DFT results

Pd5AuIn2 [I4/mmm] by DFT-r2SCAN => unit cell dimension a 5.800 Å, cell length c 7.797 Å
PdAgO3 [Cmmm], C substituting for O (3-fold site), 1 in 18 by DFT-r2SCAN => unit cell dimension a 7.243 Å, cell length b 10.42 Å, cell length c 3.121 Å, average bond length at the dopant site (3 nearest neighbors) 1.993 Å, volume change per atom 0.044 %
Pt2B [P6_3/mmc], selenium substituting for boron (SeB), 1 out of 8 by DFT-r2SCAN => unit cell dimension a 3.041 Å, cell length c 10.11 Å, average bond length at the dopant site (6 nearest neighbors) 2.395 Å, volume change per atom 5.551 %
Pd2AgCu5 [I4/mmm] by DFT-r2SCAN => unit cell dimension a 5.404 Å, cell length c 7.195 Å
In2Al5P4Sb3 [Cm], Sn substituting for In (next to 4 P), 10% Sn by DFT-r2SCAN => unit cell dimension a 13.87 Å, cell length b 4.152 Å, cell length c 12.46 Å, average bond length at the dopant site (4 nearest neighbors) 2.683 Å, volume change per atom 0.306 %
ordered Zr0.375Ti0.625N [F222], phosphorus substituting for nitrogen (PN) (site 2 of 5), 1 out of 16 by DFT-r2SCAN => unit cell dimension a 6.273 Å, cell length b 6.273 Å, cell length c 17.78 Å, average bond length at the dopant site (6 nearest neighbors) 2.369 Å, volume change per atom 3.452 %
ZnWO4 [P2/c], calcium substituting for zinc (CaZn), 1 out of 4 by DFT-HSE06 => unit cell dimension a 4.801 Å, cell length b 5.822 Å, cell length c 4.961 Å, average bond length at the dopant site (6 nearest neighbors) 2.275 Å, volume change per atom 4.630 %
Al8PAs7 [R3] by DFT-r2SCAN => unit cell dimension a 9.814 Å, cell length c 12.01 Å